HSE predicts that Mg₇PbGe₄ [Imm2] (middle pair) (remark: doubtful) has a near-Fermi-level density of states (DOS, window half-width ≈ 0.4 eV) of 0.224 states/eV per atom.
r2SCAN+D3(BJ) gives a selenium-for-tellurium substitution (site 5 of 5) in HfTi₄Te₁₀ [P-3m1] (1 in 30) a near-Fermi-level density of states (DOS, window half-width ≈ 0.4 eV) of 0.449 states/eV per atom.
GGA-PBEsol predicts that a tin-for-titanium substitution in Zr₅TiN₆ [P-3m1] (1 in 4) has a near-Fermi-level density of states (DOS, window half-width ≈ 0.4 eV) of 0.352 states/eV per atom.
r2SCAN+D3(BJ) predicts that a neutral vacant platinum site (site 2 of 3) in ZrSnPt₃Se₁₀ [P3m1] (45-atom cell) has a near-Fermi-level density of states (DOS, window half-width ≈ 0.4 eV) of 0.288 states/eV per atom.
DFT-LDA predicts that a mercury-for-aluminum substitution (next to 6 Al, 2 Cu, 2 Ti and 2 W) in Ti₂WCuAl₈ [Amm2] (1 in 24) has a near-Fermi-level density of states (DOS, window half-width ≈ 0.4 eV) of 0.435 states/eV per atom.
GGA-PBEsol gives a ruthenium-for-iron substitution (site 3 of 3) in ScFe₁₂ [I4/mmm] (1 in 24) a near-Fermi-level density of states (DOS, window half-width ≈ 0.4 eV) of 1.269 states/eV per atom, a spin polarisation in the vicinity of the Fermi level of 12.24 %, a total magnetic moment per cell of 42.23 Bohr magnetons and a largest local magnetic moment (spin contribution) of 2.316 Bohr magnetons.
GGA-PBEsol gives CuAl2-type CuIn₂ a near-Fermi-level density of states (DOS, window half-width ≈ 0.4 eV) of 0.341 states/eV per atom.
r2SCAN+rVV10+SOC predicts that Ta₄Pt [I4/m] has a near-Fermi-level density of states (DOS, window half-width ≈ 0.4 eV) of 0.703 states/eV per atom.
GGA-PBEsol predicts that a lead-for-tin substitution in Ag₅Sn [R32] (25% Pb) has a near-Fermi-level density of states (DOS, window half-width ≈ 0.4 eV) of 0.274 states/eV per atom.
GGA-PBEsol gives a neutral vacant titanium site (6-fold site) in Ti₂Te₃ [R-3] (30-atom cell) a near-Fermi-level density of states (DOS, window half-width ≈ 0.4 eV) of 0.648 states/eV per atom.
HSE gives Ti₂AlC MAX phase [P6₃/mmc] a near-Fermi-level density of states (DOS, window half-width ≈ 0.4 eV) of 0.267 states/eV per atom.
DFT-LDA gives Y2LuAu5 [Amm2] a near-Fermi-level density of states (DOS, window half-width ≈ 0.4 eV) of 0.545 states/eV per atom.
r²SCAN predicts that a tin-for-niobium substitution in Ta₄NbW₅ [P4/mmm] (1 in 4) has a near-Fermi-level density of states (DOS, window half-width ≈ 0.4 eV) of 0.723 states/eV per atom.
GGA-PBEsol predicts that Mg substituting for Ti in Ti2PdAl8 [P4/mmm] (1 in 8) has a near-Fermi-level density of states (DOS, window half-width ≈ 0.4 eV) of 0.472 states/eV per atom.
GAM gives a neutral vacant carbon site in Ti₅NbCN₅ [P3m1] (48-atom cell) a near-Fermi-level density of states (DOS, window half-width ≈ 0.4 eV) of 0.415 states/eV per atom.
vdW-DF3-opt2 predicts that a neutral vacant lanthanum site (next to 2 O) in La₄In₂O [I4/mmm] (35-atom cell) has a near-Fermi-level density of states (DOS, window half-width ≈ 0.4 eV) of 0.973 states/eV per atom.